Relaxed structures from a DFT study of W substituting for Al at the coincidence interface of NiAl(110) with O-terminated α-quartz SiO2(0001)

They can include metastable forms and reference structures, such as a clean host or a free molecule. Learned potentials proposed many of the starting structures, and made any amorphous part.

A periodic cell (Al91Ni92O96Si40W), relaxed in r2SCAN with the first 54 atoms held:
320
Lattice="8.5906 0 0 0 20.2483 0 -0.2055 -1.1179 22.9978" pbc="T T T"
Al 0.323 1.729 0.011
Al 5.979 9.548 0.025
Al 0.394 13.598 -0.001
Ni 4.376 11.595 0.145
Ni 4.623 15.631 0.084
Ni 7.573 15.771 0.084
Al 6.074 5.73 0.183
Ni 1.766 19.882 0.2
Ni 4.412 19.917 0.238
Ni 7.407 20.069 0.189
Ni 7.306 3.6 0.286
Ni 2.131 4.267 0.263
Ni 1.568 7.398 0.301
Ni 7.726 11.599 0.334
Ni 4.506 3.777 0.377
Ni 7.671 7.635 0.387
Ni 3.167 9.546 0.438
Ni 1.755 11.624 0.533
O 2.204 10.683 20.132
Si 1.721 12.199 20.113
Si 6.151 -0.818 20.418
Si 1.805 7.101 20.401
Si 5.924 9.851 20.381
Si 6.051 14.707 20.443
Si 1.688 17.089 20.406
Si 5.831 4.633 20.533
Si 1.35 2.234 20.606
O 5.475 0.411 21.19
O 1.165 8.38 21.202
O 6.087 8.532 21.294
O 2.344 15.921 21.348
O 1.01 3.581 21.419
O 5.422 11.062 21.354
O 6.557 13.489 21.383
O 5.229 15.69 21.448
O 6.41 18.176 21.432
O 2.326 6.003 21.451
Al 2.36 9.73 21.535
O 0.728 17.831 21.503
O 6.87 3.853 21.569
O 1.46 12.817 21.64
O 1.416 0.973 21.668
O 4.889 5.296 21.715
Al -0.101 4.444 22.546
Al 3.287 5 22.596
Al 5.874 12.322 22.563
Al 5.809 16.915 22.613
Al 5.644 0.659 22.918
Al 0.334 8.46 22.94
Al 3.006 16.685 22.894
Al 0.069 16.781 22.876
Al 2.833 0.674 22.972
Al 2.891 12.56 22.989
Ni 1.487 14.754 22.977
Ni 4.693 13.731 1.833
Ni 4.661 17.79 1.835
Ni 7.374 17.807 1.774
Ni 7.422 13.738 1.917
Al 3.173 15.745 1.94
Ni 1.736 17.769 1.902
Ni 7.422 1.646 2.008
Al 0.362 3.655 2.036
Al 0.329 15.734 1.965
Al 6.053 15.758 1.974
Al 0.267 19.821 2.045
Ni 1.72 1.554 2.067
Ni 4.568 1.609 2.075
Ni 4.497 5.67 2.066
Ni 7.553 5.655 2.071
Al 6.007 7.649 2.081
Al 3.2 7.733 2.052
Ni 7.48 9.662 2.053
Al 6.046 11.711 2.067
Ni 1.759 13.706 2.1
Al 3.125 19.814 2.121
Al 6.002 19.863 2.061
Al 6.003 3.659 2.203
Ni 1.768 5.703 2.185
Ni 4.723 9.708 2.186
Al 3.114 3.591 2.251
Al 0.371 7.698 2.264
Ni 1.69 9.721 2.307
Al 0.282 11.718 2.317
Al 3.268 11.688 2.25
Al 0.267 17.771 3.912
Al 3.189 17.774 3.934
Al 6.034 13.748 4.048
Ni 1.751 15.756 3.95
Ni 4.615 15.767 3.981
Ni 7.456 15.756 3.988
Al 6.034 17.79 3.961
Al 0.279 1.594 4.093
Al 3.14 1.582 4.138
Al 6.036 1.594 4.112
Ni 7.493 3.619 4.115
Al 0.317 5.64 4.143
Al 6.032 5.633 4.109
Ni 4.608 7.649 4.076
Ni 7.441 7.648 4.105
Al 0.299 13.75 4.115
Al 3.208 13.744 4.088
Ni 1.687 19.811 4.072
Ni 4.599 19.808 4.062
Ni 7.457 19.811 4.069
Ni 1.683 3.612 4.181
Ni 4.591 3.608 4.168
Al 3.165 5.639 4.167
Ni 1.8 7.68 4.165
Al 0.286 9.699 4.208
Al 3.216 9.692 4.19
Al 6.066 9.685 4.154
Ni 1.772 11.707 4.238
Ni 4.665 11.711 4.218
Ni 7.421 11.74 4.219
Ni 1.722 17.806 5.861
Al 0.367 15.749 6.044
Al 3.13 15.753 6.041
Al 6.03 15.765 6.038
Ni 4.566 17.803 5.992
Ni 7.492 17.772 5.972
Ni 4.605 1.607 6.143
Ni 7.489 5.637 6.143
Al 6.031 7.637 6.127
Al 0.311 7.664 6.149
Ni 4.613 13.748 6.141
Al 0.295 19.815 6.111
Al 3.133 19.829 6.079
Al 6.032 19.814 6.08
Ni 1.679 1.59 6.185
Ni 7.481 1.584 6.182
Al 0.301 3.623 6.216
Al 3.125 3.609 6.17
Al 6.065 3.6 6.178
Ni 4.609 5.604 6.158
Ni 1.715 5.657 6.182
Al 3.199 7.653 6.15
Ni 1.746 9.688 6.193
Ni 4.635 9.672 6.203
Ni 7.466 9.667 6.156
Al 3.208 11.709 6.218
Al 6.056 11.735 6.249
Ni 1.735 13.69 6.189
Ni 7.48 13.756 6.184
Al 0.288 11.712 6.261
Al 3.079 17.809 7.949
Ni 4.488 15.805 8.032
Ni 7.586 15.795 7.99
Al 0.368 17.783 7.95
Al 6.029 17.783 7.958
Al 3.151 1.579 8.109
Ni 4.544 3.595 8.145
Al 3.158 5.63 8.146
Al 6.083 5.617 8.111
Ni 1.784 7.673 8.123
Ni 7.448 7.657 8.116
Ni 4.545 19.788 8.058
Ni 7.473 19.797 8.135
Al 6.038 1.526 8.156
Al 0.284 1.582 8.244
Al 0.285 5.676 8.23
Ni 4.603 7.647 8.154
Al 0.292 9.686 8.185
Al 3.19 9.664 8.183
Al 6.071 9.669 8.152
Al 3.231 13.722 8.2
Al 5.95 13.837 8.223
Ni 1.717 19.844 8.225
Ni 1.724 3.62 8.306
Ni 7.543 3.603 8.27
Ni 1.819 11.724 8.266
Ni 4.634 11.682 8.267
W 0.32 13.735 8.326
Ni 1.788 15.708 8.334
Ni 7.365 11.759 8.409
Ni 6.074 15.858 9.84
Ni 4.548 17.753 9.761
Ni 7.484 17.829 9.79
Ni 4.561 1.581 10.003
Ni 1.776 5.64 10.03
Ni 4.664 5.686 9.965
Ni 4.685 9.62 10.014
Ni 1.711 9.686 10.045
Ni 7.367 13.818 10.044
Ni 1.684 17.814 9.963
Ni 1.835 1.581 10.061
Ni 7.371 1.638 10.143
Al 5.968 3.597 10.079
Ni 7.395 5.588 10.144
Ni 0.326 7.621 10.059
Ni 7.458 9.566 10.068
Al 6.08 7.645 10.22
Ni 1.867 13.682 10.16
Ni 5.921 19.725 10.176
Al 0.129 -0.389 10.347
Al 3.299 -0.502 10.436
Al 3.141 7.659 10.417
Al 3.264 11.583 10.361
Al 0.332 11.732 10.359
Al 0.234 15.841 10.358
Al 3.324 15.819 10.386
Al 3.246 3.66 10.5
Al 0.39 3.579 10.61
Al 6.037 11.625 10.619
O 4.587 12.318 11.648
O 7.642 11.346 11.731
O 3.192 14.519 11.665
Al 6.017 17.519 11.661
Al 5.54 0.886 12.096
O 0.209 15.376 12.075
Al 0.941 8.06 12.201
Al 1.369 18.375 12.187
O 0.319 -0.419 12.314
O 3.633 4.141 12.268
O 0.647 4.191 12.306
Al 5.268 5.393 12.287
O 7.075 5.599 12.298
O 2.768 7.962 12.291
O 2.917 19.218 12.547
O 7.112 1.448 12.65
Si 3.975 13.493 12.668
O 4.61 17.179 12.679
O 7.22 17.401 12.92
O 0.468 9.444 13.109
O 4.457 1.723 13.165
Si 8.356 5.195 13.178
O 4.985 6.847 13.162
Si 8.158 10.75 13.201
Si 8.208 16.218 13.277
Si 8.284 0.66 13.387
Si 4.03 18.439 13.437
Si 4.014 3.181 13.525
Si 3.828 7.838 13.541
O 5.16 14.27 13.48
O 0.631 6.614 13.692
O 2.984 12.713 13.724
O 0.987 17.274 13.706
O 5.249 19.521 13.728
O 0.42 11.976 13.845
O 0.801 1.696 13.934
O 5.3 4.189 13.947
O 4.428 9.277 13.985
O 6.815 10.421 14.013
O 7.567 15.215 14.387
O 7.802 4.597 14.597
O 7.663 -0.164 14.659
O 2.931 3.097 14.715
Si 1.781 12.186 14.705
O 2.987 7.203 14.77
Si 6.095 14.602 14.781
O 3.309 17.945 14.807
Si 5.71 9.666 14.895
Si 6.166 -0.584 15.097
Si 1.833 17.401 15.15
Si 1.733 2.104 15.183
Si 6.327 4.406 15.226
Si 1.456 6.948 15.158
O 2.047 10.774 15.475
O 6.292 8.323 15.597
O 6.257 13.201 15.562
O 1.739 15.918 15.692
O 2.224 0.705 15.823
O 0.939 8.317 15.846
O 1.534 13.307 15.842
O 5.426 15.695 15.78
O 6.137 18.26 15.852
O 5.472 0.563 15.985
O 5.852 5.712 16.03
O 5.278 10.73 16.02
O 6.231 3.09 16.123
O 1.407 5.66 16.112
O 1.168 18.487 16.12
O 0.976 2.983 16.314
Si 1.544 9.669 16.562
Si 6.059 7.173 16.705
Si 5.725 12.139 16.661
Si 1.579 14.664 16.696
Si 5.745 16.965 16.74
Si 1.714 -0.417 16.868
Si 5.676 1.825 16.962
Si 1.238 4.375 17.093
O 2.825 9.26 17.45
O 4.388 12.667 17.385
O 0.357 10.266 17.488
O 0.199 14.793 17.529
O 4.252 2.211 17.625
O 7.389 7.075 17.63
O 4.759 7.497 17.595
O 4.393 17.232 17.596
O 0.46 0.14 17.691
O 6.917 11.938 17.711
O 2.874 14.753 17.651
O 7.042 16.727 17.679
O 2.985 -0.78 17.776
O -0.117 4.645 17.944
O 2.576 4.229 18.026
O 6.75 1.441 18.081
Si 3.864 8.544 18.448
Si 3.84 13.74 18.449
Si 8.051 11.139 18.52
Si 8.14 15.898 18.524
Si 3.869 18.4 18.6
Si 3.6 3.177 18.744
Si 7.951 5.992 18.686
Si 8.036 0.768 18.766
O 0.802 16.755 19.089
O 4.82 9.603 19.198
O 0.372 12.284 19.233
O 5.11 14.421 19.159
O 5.214 19.063 19.156
O 0.652 6.567 19.43
O 0.177 1.966 19.55
O 4.846 3.884 19.507
O 3.053 7.687 19.561
O 7.335 10.211 19.634
O 2.932 13.097 19.59
O 6.741 5.651 19.696
O 7.591 -0.397 19.783
O 2.765 2.322 19.828
O 7.419 15.313 19.832
O 2.962 17.907 19.834

A periodic cell (Al91Ni92O96Si40W), relaxed in r2SCAN with the first 54 atoms held:
320
Lattice="8.5906 0 0 0 20.2483 0 -0.2055 -1.1179 22.9978" pbc="T T T"
Al 0.323 1.729 0.011
Al 5.979 9.548 0.025
Al 0.394 13.598 -0.001
Ni 4.376 11.595 0.145
Ni 4.623 15.631 0.084
Ni 7.573 15.771 0.084
Al 6.074 5.73 0.183
Ni 1.766 19.882 0.2
Ni 4.412 19.917 0.238
Ni 7.407 20.069 0.189
Ni 7.306 3.6 0.286
Ni 2.131 4.267 0.263
Ni 1.568 7.398 0.301
Ni 7.726 11.599 0.334
Ni 4.506 3.777 0.377
Ni 7.671 7.635 0.387
Ni 3.167 9.546 0.438
Ni 1.755 11.624 0.533
O 2.204 10.683 20.132
Si 1.721 12.199 20.113
Si 6.151 -0.818 20.418
Si 1.805 7.101 20.401
Si 5.924 9.851 20.381
Si 6.051 14.707 20.443
Si 1.688 17.089 20.406
Si 5.831 4.633 20.533
Si 1.35 2.234 20.606
O 5.475 0.411 21.19
O 1.165 8.38 21.202
O 6.087 8.532 21.294
O 2.344 15.921 21.348
O 1.01 3.581 21.419
O 5.422 11.062 21.354
O 6.557 13.489 21.383
O 5.229 15.69 21.448
O 6.41 18.176 21.432
O 2.326 6.003 21.451
Al 2.36 9.73 21.535
O 0.728 17.831 21.503
O 6.87 3.853 21.569
O 1.46 12.817 21.64
O 1.416 0.973 21.668
O 4.889 5.296 21.715
Al -0.101 4.444 22.546
Al 3.287 5 22.596
Al 5.874 12.322 22.563
Al 5.809 16.915 22.613
Al 5.644 0.659 22.918
Al 0.334 8.46 22.94
Al 3.006 16.685 22.894
Al 0.069 16.781 22.876
Al 2.833 0.674 22.972
Al 2.891 12.56 22.989
Ni 1.487 14.754 22.977
Ni 4.695 13.73 1.821
Ni 4.657 17.79 1.838
Ni 7.373 17.811 1.768
Ni 7.423 13.734 1.913
Al 3.172 15.745 1.937
Ni 1.737 17.767 1.902
Ni 7.423 1.646 2.01
Al 0.363 3.65 2.035
Al 0.329 15.733 1.967
Al 6.055 15.759 1.972
Al 0.268 19.817 2.048
Ni 1.72 1.553 2.066
Ni 4.567 1.605 2.076
Ni 7.556 5.646 2.065
Ni 4.496 5.67 2.066
Al 6.01 7.643 2.086
Al 3.198 7.731 2.054
Ni 7.478 9.66 2.059
Al 6.043 11.705 2.058
Ni 1.758 13.703 2.09
Al 3.124 19.811 2.125
Al 6.002 19.86 2.063
Al 6.001 3.656 2.203
Ni 1.766 5.698 2.184
Ni 4.724 9.699 2.188
Al 3.271 11.679 2.243
Al 3.115 3.589 2.251
Al 0.368 7.693 2.268
Ni 1.687 9.716 2.309
Al 0.282 11.711 2.312
Al 0.273 17.763 3.918
Al 3.184 17.769 3.946
Al 6.02 13.742 4.029
Ni 1.76 15.738 3.952
Ni 7.45 15.745 3.987
Ni 4.612 15.771 3.971
Al 6.033 17.786 3.959
Al 0.281 1.583 4.093
Al 3.14 1.576 4.138
Al 6.035 1.587 4.11
Ni 7.494 3.607 4.113
Al 0.314 5.637 4.144
Al 6.035 5.628 4.109
Ni 4.608 7.641 4.08
Ni 7.44 7.641 4.113
Al 0.294 13.741 4.095
Al 3.224 13.74 4.065
Ni 1.688 19.803 4.081
Ni 4.597 19.801 4.07
Ni 7.458 19.799 4.07
Ni 1.681 3.606 4.18
Ni 4.59 3.605 4.168
Al 3.162 5.635 4.166
Ni 1.796 7.676 4.169
Al 0.281 9.693 4.214
Al 3.214 9.683 4.192
Al 6.065 9.678 4.162
Ni 1.782 11.703 4.22
Ni 4.659 11.702 4.207
Ni 7.41 11.74 4.198
Ni 1.728 17.793 5.894
Al 0.365 15.743 6.011
Al 3.141 15.755 6.045
Al 6.006 15.761 6.017
Ni 4.567 17.802 6.012
Ni 7.486 17.753 5.969
Ni 4.605 1.598 6.14
Ni 7.49 5.637 6.144
Al 6.032 7.641 6.135
Ni 1.787 13.697 6.104
Ni 7.43 13.738 6.126
Al 0.293 19.801 6.119
Al 3.132 19.817 6.093
Al 6.038 19.801 6.083
Ni 1.681 1.582 6.18
Ni 7.481 1.578 6.175
Al 0.301 3.619 6.214
Al 3.123 3.604 6.169
Al 6.065 3.598 6.176
Ni 4.609 5.598 6.153
Ni 1.71 5.658 6.181
Al 0.306 7.673 6.161
Al 3.197 7.654 6.152
Ni 1.748 9.701 6.209
Ni 4.631 9.674 6.214
Ni 7.458 9.692 6.188
Al 0.295 11.711 6.21
Al 3.205 11.704 6.209
Al 6.045 11.727 6.228
Ni 4.606 13.735 6.159
Ni 7.564 15.749 7.931
Al 0.35 17.747 7.95
Ni 4.506 15.787 8.047
Al 6.054 17.749 7.975
Al 3.083 17.788 7.997
Al 6.033 1.531 8.145
Al 3.153 1.566 8.108
Ni 4.54 3.595 8.143
Al 3.157 5.631 8.143
Al 6.081 5.62 8.109
Ni 1.791 7.676 8.126
Ni 7.438 7.668 8.14
Al 0.346 13.744 8.055
Ni 4.565 19.769 8.061
Ni 7.463 19.799 8.142
Al 0.285 1.578 8.236
Al 0.282 5.682 8.233
Ni 4.599 7.647 8.153
Al 0.291 9.681 8.2
Al 3.188 9.678 8.184
Al 6.06 9.685 8.172
Ni 1.783 11.719 8.233
Al 3.198 13.731 8.205
Ni 1.714 19.825 8.236
Ni 1.724 3.619 8.306
Ni 7.544 3.607 8.267
Ni 4.631 11.703 8.259
Ni 7.407 11.737 8.301
Al 5.947 13.825 8.251
Ni 1.761 15.718 8.313
Ni 4.599 17.698 9.774
Ni 7.524 17.864 9.831
Ni 7.552 13.72 9.894
Ni 6.203 15.819 9.884
Ni 4.565 1.586 10
Ni 1.776 5.647 10.029
Ni 4.663 5.695 9.965
Ni 1.732 9.707 10.048
Ni 4.66 9.661 10.02
Ni 1.623 13.699 10.031
Ni 1.622 17.784 9.99
Ni 1.837 1.583 10.058
Ni 7.356 1.642 10.123
Al 5.968 3.604 10.076
Ni 7.387 5.604 10.147
Ni 0.333 7.632 10.057
Ni 7.437 9.598 10.095
Al 6.065 7.667 10.22
Ni 5.921 19.73 10.181
Al 3.235 11.648 10.334
Al 0.306 11.71 10.328
W 0.127 15.795 10.313
Al 0.133 -0.346 10.361
Al 3.138 7.673 10.416
Al 3.274 15.773 10.355
Al 3.316 19.726 10.381
Al 3.245 3.668 10.497
Al 0.386 3.581 10.603
Al 6.026 11.757 10.56
O 4.547 12.366 11.617
O 7.623 11.26 11.69
O 3.197 14.598 11.72
Al 6.041 17.488 11.682
Al 5.539 0.886 12.106
Al 0.947 8.033 12.206
O 0.243 15.438 12.174
Al 1.371 18.398 12.208
O 0.316 -0.402 12.324
O 3.63 4.148 12.267
O 0.644 4.183 12.303
Al 5.27 5.393 12.285
O 7.078 5.598 12.298
O 2.773 7.956 12.293
O 2.914 19.211 12.576
O 7.09 1.453 12.702
Si 3.964 13.531 12.671
O 4.616 17.18 12.675
O 7.2 17.437 12.995
O 0.467 9.417 13.108
O 4.429 1.72 13.15
Si 8.356 5.187 13.177
O 4.991 6.844 13.166
Si 8.155 10.723 13.178
Si 8.277 0.666 13.409
Si 8.201 16.287 13.384
Si 4.04 18.434 13.443
Si 4.008 3.182 13.521
Si 3.832 7.834 13.543
O 5.173 14.258 13.502
O 0.637 6.604 13.691
O 2.976 12.73 13.721
O 5.253 19.522 13.734
O 0.42 11.964 13.798
O 0.98 17.313 13.757
O 0.798 1.701 13.948
O 5.302 4.181 13.943
O 4.429 9.274 13.985
O 6.821 10.415 14.014
O 7.568 15.229 14.432
O 7.803 4.592 14.597
O 7.675 -0.179 14.678
O 2.931 3.104 14.718
Si 1.766 12.187 14.682
O 2.99 7.196 14.771
Si 6.089 14.599 14.806
O 3.335 17.93 14.822
Si 5.713 9.663 14.893
Si 6.171 -0.587 15.103
Si 1.737 2.108 15.191
Si 6.326 4.402 15.223
Si 1.46 6.945 15.159
Si 1.862 17.405 15.186
O 2.031 10.778 15.462
O 6.293 8.319 15.596
O 6.27 13.203 15.588
O 1.741 15.912 15.693
O 2.23 0.707 15.827
O 0.942 8.315 15.844
O 1.499 13.305 15.822
O 5.414 15.693 15.797
O 6.134 18.257 15.862
O 5.475 0.563 15.986
O 5.85 5.709 16.026
O 5.28 10.728 16.017
O 6.232 3.089 16.125
O 1.405 5.66 16.116
O 1.201 18.482 16.164
O 0.981 2.982 16.326
Si 1.544 9.671 16.556
Si 6.057 7.169 16.703
Si 5.726 12.13 16.67
Si 1.568 14.651 16.691
Si 5.735 16.967 16.752
Si 1.726 -0.401 16.888
Si 5.675 1.826 16.963
Si 1.239 4.377 17.1
O 2.83 9.267 17.44
O 4.387 12.655 17.392
O 0.359 10.261 17.488
O 0.191 14.796 17.525
O 4.25 2.214 17.623
O 7.386 7.072 17.628
O 4.757 7.496 17.593
O 2.866 14.731 17.642
O 4.376 17.239 17.597
O 0.463 0.152 17.697
O 6.912 11.925 17.724
O 7.032 16.728 17.69
O 2.999 -0.747 17.802
O -0.118 4.644 17.949
O 2.578 4.235 18.032
O 6.746 1.441 18.085
Si 3.863 8.546 18.443
Si 3.84 13.734 18.45
Si 8.054 11.131 18.524
Si 8.137 15.899 18.526
Si 3.868 18.409 18.607
Si 3.6 3.177 18.744
Si 7.95 5.992 18.688
Si 8.033 0.772 18.771
O 0.803 16.752 19.088
O 4.823 9.603 19.195
O 0.375 12.283 19.23
O 5.108 14.423 19.157
O 5.221 19.057 19.155
O 0.65 6.568 19.432
O 4.848 3.881 19.509
O 0.172 1.971 19.555
O 3.049 7.691 19.555
O 7.341 10.205 19.642
O 2.934 13.098 19.596
O 6.739 5.652 19.697
O 7.592 -0.396 19.784
O 2.764 2.319 19.825
O 7.421 15.31 19.835
O 2.959 17.913 19.838

A periodic cell (Al91Ni92O96Si40W), relaxed in r2SCAN with the first 54 atoms held:
320
Lattice="8.5906 0 0 0 20.2483 0 -0.2055 -1.1179 22.9978" pbc="T T T"
Al 0.323 1.729 0.011
Al 5.979 9.548 0.025
Al 0.394 13.598 -0.001
Ni 4.376 11.595 0.145
Ni 4.623 15.631 0.084
Ni 7.573 15.771 0.084
Al 6.074 5.73 0.183
Ni 1.766 19.882 0.2
Ni 4.412 19.917 0.238
Ni 7.407 20.069 0.189
Ni 7.306 3.6 0.286
Ni 2.131 4.267 0.263
Ni 1.568 7.398 0.301
Ni 7.726 11.599 0.334
Ni 4.506 3.777 0.377
Ni 7.671 7.635 0.387
Ni 3.167 9.546 0.438
Ni 1.755 11.624 0.533
O 2.204 10.683 20.132
Si 1.721 12.199 20.113
Si 6.151 -0.818 20.418
Si 1.805 7.101 20.401
Si 5.924 9.851 20.381
Si 6.051 14.707 20.443
Si 1.688 17.089 20.406
Si 5.831 4.633 20.533
Si 1.35 2.234 20.606
O 5.475 0.411 21.19
O 1.165 8.38 21.202
O 6.087 8.532 21.294
O 2.344 15.921 21.348
O 1.01 3.581 21.419
O 5.422 11.062 21.354
O 6.557 13.489 21.383
O 5.229 15.69 21.448
O 6.41 18.176 21.432
O 2.326 6.003 21.451
Al 2.36 9.73 21.535
O 0.728 17.831 21.503
O 6.87 3.853 21.569
O 1.46 12.817 21.64
O 1.416 0.973 21.668
O 4.889 5.296 21.715
Al -0.101 4.444 22.546
Al 3.287 5 22.596
Al 5.874 12.322 22.563
Al 5.809 16.915 22.613
Al 5.644 0.659 22.918
Al 0.334 8.46 22.94
Al 3.006 16.685 22.894
Al 0.069 16.781 22.876
Al 2.833 0.674 22.972
Al 2.891 12.56 22.989
Ni 1.487 14.754 22.977
Ni 4.698 13.741 1.828
Ni 4.661 17.797 1.835
Ni 7.374 17.818 1.774
Ni 7.426 13.745 1.923
Al 3.175 15.754 1.945
Ni 1.737 17.778 1.905
Ni 7.419 1.656 1.992
Al 0.363 3.662 2.024
Ni 7.481 9.671 2.049
Al 0.326 15.745 1.972
Al 6.057 15.768 1.981
Al 0.268 19.828 2.037
Ni 1.723 1.562 2.051
Ni 4.565 1.617 2.062
Ni 4.493 5.68 2.059
Ni 7.561 5.661 2.059
Al 3.198 7.744 2.05
Al 6.007 7.656 2.075
Al 6.048 11.722 2.065
Ni 1.757 13.719 2.098
Al 3.124 19.819 2.116
Al 6.001 19.87 2.054
Al 3.114 3.602 2.243
Al 6.003 3.672 2.195
Ni 1.764 5.71 2.173
Ni 4.723 9.72 2.179
Al 3.269 11.704 2.249
Al 0.374 7.713 2.261
Ni 1.691 9.735 2.308
Al 0.283 11.733 2.317
Al 0.27 17.783 3.92
Al 3.185 17.785 3.941
Ni 1.751 15.766 3.963
Ni 4.62 15.786 3.989
Ni 7.455 15.776 4.012
Al 6.034 17.802 3.963
Ni 7.456 19.825 4.049
Al 0.279 1.608 4.06
Al 3.14 1.596 4.114
Al 6.033 1.611 4.086
Ni 7.496 3.637 4.097
Al 0.316 5.665 4.134
Al 6.037 5.654 4.091
Ni 4.609 7.668 4.066
Ni 7.443 7.665 4.096
Al 6.067 9.708 4.143
Al 0.297 13.77 4.116
Al 3.218 13.764 4.088
Al 6.033 13.771 4.053
Ni 1.685 19.824 4.059
Ni 4.599 19.817 4.05
Ni 1.68 3.633 4.159
Ni 4.589 3.629 4.153
Al 3.16 5.664 4.152
Ni 1.798 7.703 4.159
Al 0.286 9.72 4.206
Al 3.22 9.716 4.186
Ni 1.776 11.732 4.235
Ni 4.669 11.737 4.21
Ni 7.421 11.767 4.215
Ni 1.721 17.819 5.889
Al 3.138 15.784 6.046
Ni 4.567 17.825 6.001
Ni 7.488 17.782 5.987
Ni 1.674 1.608 6.129
Ni 4.604 1.632 6.108
Ni 7.481 1.608 6.125
Al 3.127 3.642 6.138
Al 6.059 3.635 6.145
Ni 4.615 5.643 6.125
Ni 7.486 5.681 6.134
Al 0.311 7.708 6.145
Al 3.206 7.699 6.136
Al 6.028 7.681 6.109
Al 0.358 15.775 6.054
Al 6.028 15.789 6.061
Al 0.287 19.832 6.086
Al 6.038 19.834 6.053
Al 3.132 19.85 6.059
Al 0.297 3.66 6.182
Ni 1.712 5.704 6.169
Ni 1.755 9.744 6.193
Ni 4.649 9.721 6.2
Ni 7.45 9.72 6.153
Al 0.289 11.756 6.235
Al 3.215 11.752 6.211
Al 6.059 11.778 6.247
Ni 1.766 13.735 6.162
Ni 4.619 13.778 6.171
Ni 7.462 13.787 6.179
Ni 7.593 15.811 8.039
Al 0.357 17.821 7.968
Al 3.077 17.85 7.96
Al 6.023 17.804 7.966
Ni 4.568 19.846 8.015
Al 3.134 1.63 8.07
Al 6.045 1.583 8.105
Ni 4.541 3.641 8.124
Al 3.175 5.673 8.107
Al 6.07 5.659 8.095
Ni 1.813 7.722 8.108
Ni 4.616 7.697 8.144
Ni 7.413 7.697 8.091
Al 0.277 9.722 8.143
Ni 4.474 15.838 8.053
Ni 7.47 19.842 8.101
Ni 1.691 -0.358 8.174
Al 0.281 1.646 8.185
Ni 7.532 3.666 8.225
Al 0.282 5.719 8.229
Al 3.216 9.728 8.155
Al 6.078 9.743 8.163
Ni 1.788 11.769 8.238
Al 0.362 13.772 8.168
Al 3.214 13.766 8.21
Ni 1.709 3.675 8.251
Ni 4.639 11.753 8.265
Al 5.968 13.878 8.265
Ni 1.786 15.755 8.315
Ni 7.399 11.817 8.384
Ni 6.065 15.906 9.848
Ni 4.542 17.828 9.768
Ni 7.456 17.896 9.795
Ni 4.575 1.651 9.941
Ni 1.783 1.704 10.034
Ni 1.814 5.658 10.001
Ni 4.66 5.748 9.957
Ni 0.322 7.651 10.006
Ni 4.683 9.688 10.009
Ni 1.709 9.781 9.972
Ni 7.511 13.873 9.969
Ni 1.689 17.893 9.984
Ni 5.933 -0.447 10.149
Ni 7.401 1.722 10.082
Al 5.979 3.654 10.061
Ni 7.503 9.626 10.06
Ni 1.792 13.695 10.12
Al 3.258 -0.393 10.2
Ni 7.377 5.632 10.152
Al 6.086 7.718 10.23
Al 3.244 11.652 10.342
Al 0.241 15.953 10.301
Al 0.104 -0.332 10.37
Al 3.139 7.731 10.411
Al 0.302 11.772 10.36
Al 3.287 15.883 10.402
W 0.374 3.676 10.492
Al 3.25 3.71 10.487
Al 6.042 11.746 10.606
O 4.534 12.374 11.629
O 3.122 14.569 11.661
Al 5.997 17.638 11.682
O 7.587 11.492 11.772
Al 1.042 8.624 11.939
Al 5.555 0.989 12.024
O 0.097 15.339 11.965
Al 1.345 18.413 12.239
O 0.238 -0.409 12.309
O 0.552 4.157 12.34
O 3.64 4.151 12.258
Al 5.252 5.394 12.313
O 2.72 8.053 12.3
O 7.044 5.618 12.385
O 4.516 17.22 12.547
Si 3.898 13.527 12.662
O 7.059 1.473 12.762
O 7.162 17.353 12.94
O 2.746 19.183 12.922
O 4.408 1.709 13.111
O 4.912 6.876 13.103
O 0.383 9.58 13.178
Si 8.16 16.157 13.229
Si 8.301 5.197 13.285
Si 8.053 10.879 13.251
Si 8.233 0.643 13.434
Si 3.985 3.166 13.512
O 5.076 14.286 13.496
Si 3.961 18.344 13.532
Si 3.761 7.843 13.555
O 2.896 12.728 13.695
O 0.95 17.16 13.676
O 5.195 19.389 13.825
O 0.586 6.47 13.86
O 0.318 12.073 13.943
O 0.767 1.658 13.986
O 5.255 4.173 13.968
O 4.368 9.268 14.039
O 6.699 10.487 14.011
O 7.535 15.124 14.319
O 7.756 4.456 14.635
O 7.633 -0.226 14.682
O 2.892 3.088 14.69
Si 1.736 12.19 14.728
O 2.963 7.154 14.774
Si 6.065 14.56 14.77
Si 5.665 9.661 14.919
O 3.361 17.602 14.862
Si 6.139 -0.641 15.139
Si 1.8 17.303 15.127
Si 1.719 2.09 15.207
Si 1.439 6.897 15.206
Si 6.274 4.365 15.256
O 2.015 10.751 15.439
O 6.211 13.144 15.528
O 6.299 8.319 15.579
O 5.46 15.652 15.806
O 1.548 15.878 15.761
O 2.255 0.718 15.861
O 0.942 8.293 15.869
O 1.57 13.262 15.92
O 5.451 0.533 15.998
O 5.84 5.714 16.011
O 6.15 18.234 15.952
O 1.194 18.505 15.996
O 5.255 10.686 16.089
O 6.13 3.083 16.185
O 1.448 5.664 16.243
O 0.98 2.972 16.347
Si 1.535 9.656 16.553
Si 6.061 7.17 16.692
Si 5.708 12.117 16.673
Si 1.737 -0.458 16.834
Si 1.553 14.621 16.761
Si 5.768 16.909 16.782
Si 5.656 1.772 16.995
Si 1.243 4.348 17.154
O 2.825 9.277 17.448
O 4.38 12.666 17.396
O 0.353 10.271 17.48
O 7.39 7.047 17.616
O 4.767 7.512 17.587
O 0.205 14.68 17.648
O 0.49 0.056 17.703
O 4.245 2.116 17.704
O 6.916 11.95 17.712
O 2.886 14.772 17.658
O 7.084 16.661 17.686
O 4.439 17.145 17.681
O 3.008 19.37 17.717
O -0.121 4.608 18.001
O 6.789 1.399 18.059
O 2.58 4.17 18.083
Si 3.861 8.55 18.44
Si 8.048 11.138 18.515
Si 3.842 13.748 18.452
Si 8.159 15.855 18.563
Si 3.887 18.358 18.608
Si 7.948 5.981 18.694
Si 8.069 0.729 18.754
Si 3.615 3.129 18.787
O 0.822 16.738 19.085
O 4.811 9.604 19.208
O 0.366 12.273 19.246
O 5.125 14.415 19.155
O 5.213 19.069 19.156
O 0.642 6.571 19.441
O 0.217 1.942 19.516
O 4.871 3.86 19.51
O 3.049 7.686 19.552
O 7.33 10.207 19.627
O 2.926 13.108 19.592
O 6.731 5.667 19.708
O 7.6 -0.401 19.799
O 2.799 2.302 19.902
O 7.429 15.335 19.891
O 2.962 17.919 19.853
